Task: estimate the rev-vdW-DF2 result for Mo on B's site in free-standing monolayer h-BN (remark: depends on the cell's size; not checked against measurements).
Answer: neutral defect formation energy referenced to bcc Mo and α-B 7.02 eV